Calculated properties

Task: estimate the r²SCAN+rVV10 result for a ferroelectric o-phase (Pca21) Hf0.5Zr0.5O2 (001) layer between two grounded Mo (110) contacts (8 cation planes thick, ordered alloy, at -2% biaxial strain, bcc Mo strained to fit the film, abrupt single-domain model, polarization counted from cubic fluorite, at the interface that the polarization points away from) (remark: not checked against measurements).
Answer: O(film)–Mo(electrode) contacts per unit interface area 19.7 per nm², shortest contact distance between film O and electrode Mo atoms 2.05 angstrom, mean contact distance d(O_film–Mo_electrode) 2.18 angstrom, Hf(film)–Mo(electrode) contacts per unit interface area 13.1 per nm², shortest contact distance between film Hf and electrode Mo atoms 2.85 angstrom and mean contact distance d(Hf_film–Mo_electrode) 3.40 angstrom